formula, symmetry, case, theory, remark, result
non-crystalline Al₂O₃ carrying 7.2 fluorine atoms per nm² of surface, -, "surface Al atom (bonded to F and 4 O, and to Cl of the adsorbate; 1.8 Å below the adsorbate-free surface's top heavy atom) beside intact adsorbed SiMe3Cl, coverage 0.90 × 10¹⁴ cm⁻²", r2SCAN on r2SCAN+rVV10 geometries, "one small patch, and a learned potential made the glass; the surface is metastable, as it has a lower form", "net Bader charge of the aluminum atom in the ground state 2.52 e; Bader charge on Al in the core-hole state, including the charge of the hole 2.91 e"
aqueous oxidation of the Si-P bond of SiH2(OH)-PH2 (a cluster model of phosphorus-doped silicon) by H2O2, -, "3 extra explicit H2O, [etchant] = 1 M, multistep oxidation pathway", PBE0-D3(BJ)/SMD//B3LYP-D4, this method missed its lab check, "ΔGRC relative to isolated reactants (T = 25 °C) 18.4 kJ mol⁻¹; G(first intermediate, adduct) − G(separated reactants) at 25 °C 71.4 kJ mol⁻¹; G(TS2) − G(separated reactants) for H transfer at 25 °C 82.6 kJ mol⁻¹; free energy of intermediate 2 (an adduct) with respect to the isolated reactants at 25 °C 45.7 kJ mol⁻¹; Gibbs energy of the third transition state relative to the separated reactants (P-O forms, Si-P breaks, O-O breaks and 2 H transfers, 25 °C) 87.7 kJ/mol; G(product complex) − G(separated reactants) at 25 °C -387.3 kJ mol⁻¹"
breakdown of SiHN(CH₃)₂ already adsorbed on molybdenum (110) into N(CH₃)₂* and SiH*, -, -, harmonic transition-state theory on RPBE//rev-vdW-DF2, -, log10(kf/s⁻¹) at 200 °C 3.6; log10(kf/s⁻¹) at 300 °C 5.0; log10(kf/s⁻¹) at 400 °C 6.0; base-10 logarithm of the per-site reverse rate constant in s⁻¹ at 300 °C and unit coverages 6.6
amorphous indium gallium oxide with an atomic In:Ga ratio of 1:1, -, "Ga atom (neighbours O at 1.90, 1.92, 1.94 and 1.97 Å; H at 1.68 Å; nearest metal Ga at 3.11 Å; 1.68 Å from the defect) at an O vacancy holding two H (charge 0; as two H on metals; the missing O was bonded to 1 In and 2 Ga; nearest metals Ga at 1.8 Å, In at 2.1 Å, Ga at 2.9 Å, Ga at 3.0 Å and Ga at 3.3 Å)", HSE06 on r2SCAN geometries, such values missed their lab check; a learned potential made the glass; includes a lasting rearrangement of the glass, ⁷¹Ga QCC (C_Q) 23.8 MHz; electric field gradient asymmetry parameter 0.58
"Si0.5Ge0.5(100), with OH on each dimer's Si and H on its Ge, on alternate sides of the row", -, "reaction OH* + aniline → NHPh* + H2O, 1.22 nm² surface unit cell, gas-phase pressure of 10 Pa", transition-state theory on rev-vdW-DF2//r2SCAN+rVV10, this method missed its lab check on sticking probabilities; one random arrangement of the alloy; with estimated vibrations, "log₁₀ of the net reaction rate per surface site (s⁻¹) at 150 °C, side reactions ignored -10.9; log₁₀ of the net reaction rate per surface site (s⁻¹) at 250 °C, side reactions ignored -9.1; log₁₀ of the net reaction rate per surface site (s⁻¹) at 350 °C, side reactions ignored -7.8; log₁₀ of the net reaction rate per surface site (s⁻¹) at 450 °C, side reactions ignored -6.9"
rearranged hydroxylated h-La₂O₃(0001) (OH-terminated) + 5.0 adsorbed HCl/nm², -, "removal of one surface atom as LaCl3(g), simulation cell with a 1.20 nm² cross-section parallel to the surface", RPBE//r2SCAN+rVV10, "not checked against measurements; a rebuilt layer, which a real surface needn't reach; an upper bound", "ΔE_rem (minimum over sites found, any ligands supplied by the surface) 2.05 eV"
zinc-blende GaAs, F-43m, "vacancy of As next to a vacancy of Ga, charge +1, spin 1/2, about Cs symmetry, nucleus: Ga with 4 As at 2.45 to 2.47 Å, 2.45 Å from the atom with the most spin", DD-PBE0 on HSE06 geometries, sensitive to the k-mesh, net spin within the atom's Voronoi cell 0.010 electrons
aqueous half-reaction [CrO2Cl2(H2O)2] + 3 H⁺ + 3 e⁻ ⇌ [CrCl2(OH)(H2O)3], -, -, PBE0-D3(BJ)/SMD//B3LYP-D4 with 12 explicit outer waters, the method's mean absolute error on like measurements is 0.19 V, standard reduction potential vs. SHE 1.80 V
bare monoclinic HfO2(-111), -, "ordered monolayer of the phosphonic acid C8H19O3P (R-PO(OH)2 → RPO3H* + H*, R = octyl, H* on a surface anion)", optB88-vdW on rev-vdW-DF2 geometries, "not checked against measurements; a small difference, which magnifies errors; at one density or more, a proton has passed between the heads, so the equation gives their average form; at one density or more, protons moved, so the layer isn't quite the equation's product", "reaction energy ΔEr per molecule inserted into the monolayer (from 2.29 to 4.58 molecules/nm², negative if downhill) -2.7 eV"
Ta₂AlC, "P6₃/mmc, No. 194", H trapped at a vacancy of Ta, r2SCAN+rVV10 on rescaled r2SCAN geometries, not checked against measurements, log₁₀(N_vac/N_host) for a trapped H fraction of 0.5 at T = 100 °C -5.4; log₁₀(N_vac/N_host) for a trapped H fraction of 0.5 at T = 400 °C -3.2; log₁₀(N_vac/N_host) for a trapped H fraction of 0.5 at T = 800 °C -2.1
"Ge(100)-(2×1):OH,H with one OH and one H per dimer and the OH groups aligned along one side of the row", -, "reaction O-H* + Ti(OiPr)4 → O-Ti(OiPr)3* + iPrOH (first ligand exchange), cell cross-section 1.28 nm² parallel to the surface", transition-state theory on ωB97M-V//r2SCAN+rVV10, r2SCAN+rVV10 missed its lab check on barriers; crowded by its periodic images; the products lie above the transition state, common logarithm of the rate constant in s⁻¹ for the adsorbed reactant to cross the barrier at 100 °C 8.3; common logarithm of the rate constant in s⁻¹ for the adsorbed reactant to cross the barrier at 200 °C 9.3; common logarithm of the rate constant in s⁻¹ for the adsorbed reactant to cross the barrier at 300 °C 9.9; common logarithm of the rate constant in s⁻¹ for the adsorbed reactant to cross the barrier at 400 °C 10.3
CH₂NCH* dissociation to CH₂* and HCN* on the mixed Ni/Si termination of NiSi(010) (b < a < c setting), -, -, RPBE//rev-vdW-DF2, not checked against measurements, ΔE of reaction with adsorbates at infinite separation -0.41 eV